Calculated properties

ωB97M-V//r2SCAN+rVV10 predicts that the reaction Mn(CF3COO)* + Cl* + CF3COOH(g) → Mn(CF3COO)2* + HCl(g) at a top Mn atom (originally bonded to 5 Cl) on MnCl2(10-14) (1.58 nm² cell) (remark: not checked against measurements) has a reaction energy of the ligand's uptake of 0.16 eV.
rev-vdW-DF2 with HSE06 band edges gives Mn$_{\mathrm{Sc}}$ in ordered Sc$_{0.125}$Al$_{0.875}$N (space group No. 8) (ordered alloy, chemical potentials referenced to the elemental phases) (remark: not checked against measurements) a formation energy with Fermi level in mid gap of 3.35 eV and a most stable charge with Fermi level in mid gap of 0.00 e.
DFT-r2SCAN predicts that W substitution for Si at the (114)[1$\bar{1}$0] symmetric tilt GB in C11b-type MoSi$_{2}$ (Si substitutional site, 0.6 Å off the boundary plane, 1 solute/0.81 nm²) (remark: not checked against measurements) has a segregation energy from a substitutional site in bulk MoSi2 (negative if bound) of -1.63 eV.
binary-encounter-Bethe (BEB) theory on G0W0 levels//ωB97X-D3(BJ) predicts that gaseous Sn(CH2tBu)Cl3 (name: trichloro(neopentyl)tin) (remark: not checked against measurements) has an electron energy at the peak of the ionization cross section of 70 eV.
DFT-r2SCAN gives an O atom (bonded to 1 In and 3 Ga; 3.69 Å from the defect) at an O vacancy (charge +2; the missing O was bonded to 1 In and 2 Ga; nearest metals Ga at 2.1 Å, In at 2.2 Å, Ga at 2.6 Å, Ga at 2.8 Å and In at 3.6 Å) in In-Ga-O in the amorphous phase (In:Ga at. ratio 2:1) (remark: not checked against measurements; a learned potential made the glass; includes a lasting rearrangement of the glass; without the cell's charged background, about 0.2 eV higher per unit of positive charge; with the core hole its sign may differ) an initial-state O 1s binding-energy shift (relative to its element's mean in the defect-free film) of -0.38 eV and an initial-state O 1s binding-energy shift (relative to the same atom without the defect) of -0.38 eV.
RPBE//rev-vdW-DF2 predicts that the reaction HBr* → Br* + H* on Sc/Si-terminated ScSi(010) (axes c < a < b) (remark: the saddle is mainly another motion than the bond's breaking) has an activation barrier from the adsorbed reactant of 0.05 eV and an energy of the transition state relative to the gas-phase reactant of 0.00 eV.
DFT-r2SCAN predicts that Sr$_{\mathrm{Ga}}$ in indium gallium zinc oxide (space group No. 160) (ordered approximant, net defect charge -1 e) has a distance from Sr to O (the 3 nearest O) of 2.28 Å, a stretching force constant between Sr and O (the 3 nearest O) of 7.8 eV/Å², a distance from Sr to O (the 4th nearest O) of 2.30 Å, a stretching force constant between Sr and O (the 4th nearest O) of 6.5 eV/Å², a distance from Sr to O (the 5th nearest O) of 2.38 Å and a stretching force constant between Sr and O (the 5th nearest O) of 4.5 eV/Å².
DFT-r2SCAN gives vacancy-mediated migration of Mn in Ru$_{2}$Al$_{3}$ (space group No. 139) (substitutional on the Ru site, paired with V_Ru) a magnetic moment of Mn (at the transition state) of 3.43 μB, a relaxation volume (at the transition state) of 6.6 Å³, a shortest Mn-Al distance (at the transition state) of 2.65 Å and a shortest Mn-Ru distance (at the transition state) of 2.88 Å.
PW6B95-D3(BJ)//ωB97X-D3(BJ) gives the reactant complex of the gas-phase abstraction Pt(CH3)3Cp + F → Pt(CH2)(CH3)2Cp + HF (multiplicity: doublet) (remark: not checked against measurements) an enthalpy at 298 K relative to the separated reactants of -170.4 kJ/mol.
DFT-r2SCAN predicts that the N$_{\mathrm{i}}$–N$_{\mathrm{i}}$ center in wurtzite aluminum nitride (charge +2, Cs symmetry, local vibrational mode: the highest of 4, shared by the defect's N and N) has a harmonic wavenumber of 1431 cm-1, a harmonic wavenumber (¹⁵N in place of ¹⁴N at both of the defect's N) of 1385 cm-1 and a harmonic wavenumber (¹⁵N in place of ¹⁴N at an N 1.34 Å from the defect's N) of 1430 cm-1.
DFT-HSE06 gives Mn on Zr's site in monoclinic ZrO2 (space group P21/c) (charge 0, spin 3/2, about C1 symmetry, nucleus: O with 1 Mn at 1.93 Å and 2 Zr at 2.18 to 2.21 Å, 1.93 Å from the atom with the most spin) an isotropic ¹⁷O hyperfine coupling a of 2.08 MHz, an axial ¹⁷O hyperfine coupling b (A∥ = a + 2b) of 5.15 MHz, a quadrupole coupling eQVzz/h of ¹⁷O of -5.91 MHz, a field-gradient asymmetry η of 0.24, a net spin on the atom (in its Voronoi cell) of -0.021 electrons and a net s spin on the atom (in its PAW sphere) of -0.001 electrons.
LAK on r2SCAN geometries gives an O atom (bonded to 4 In; 3.57 Å from the defect) at an O vacancy holding one H (charge +1; as H on metal; the missing O was bonded to 4 In; nearest metals In at 2.0 Å, In at 2.5 Å, In at 2.6 Å, In at 3.4 Å and In at 4.2 Å) in amorphous 10:1:1 indium-gallium-zinc oxide (remark: such values missed their lab check; a learned potential made the glass) a quadrupole coupling C_Q of ¹⁷O of -1.78 MHz.
r2SCAN on r2SCAN+rVV10 geometries predicts that intact adsorbed MoF6 on aminated monoclinic HfO2(001), with 3.8 bridging NH2 and 3.8 bridging OH per nm² (coverage 0.95 per nm²) (remark: the surface is metastable, as it has a lower form; at best metastable, as a reacted form is lower) has a shift of the vacuum level by the adsorbate (relative to the adsorbate-free surface) of 1.24 eV.
rev-vdW-DF2 gives interstitial boron just below the molybdenum (111) surface (B: 1.9 at./nm², strongest-binding site 2.15–4.3 Å deep) (remark: this method missed its lab check on pure metals) an absorption energy (B taken from gaseous BH3 minus 3/2 H2, negative if exothermic) of 0.33 eV and an energy relative to B on the surface of 1.47 eV.
r2SCAN+rVV10 on r2SCAN geometries predicts that the recoil ejection of SiBr from the surface of H/Si(100)-(2×1) (1 H per dimer atom, then H → Br at 6.8 nm⁻²) (whole SiBr group kicked along the outward surface normal, 3 Si–Si bonds to the surface, group's Si atom 2.10 Å below the topmost atom, 1.18 nm² cell, 0 K) (remark: the same calculation in r2SCAN missed its lab check on differences between elements' cohesive energies) has a frozen-atom removal energy (to take neutral SiBr far away with every atom frozen) of 6.47 eV.
DFT-HSE06 gives N$_{\mathrm{O}}$ in hexagonal lanthanum oxide (space group No. 164) (total spin moment of 0 μB in the +7 charge state and 1 μB in the +6 charge state, with a metastable structure in the +6 charge state) (remark: it has rearranged away from the named sites; one charge is never the lowest (negative U); an unsure charge correction; such values missed their lab check) a relaxation energy (charge +7, from the geometry of charge +6) of 1.16 eV, a Huang Rhys factor (charge +7, from the geometry of charge +6) of 61, an effective phonon energy (charge +7, along the +7/+6 configuration coordinate) of 15 meV, a relaxation energy (charge +6, from the geometry of charge +7) of 1.16 eV, a Huang Rhys factor (charge +6, from the geometry of charge +7) of 60 and an effective phonon energy (charge +6, along the +7/+6 configuration coordinate) of 15 meV.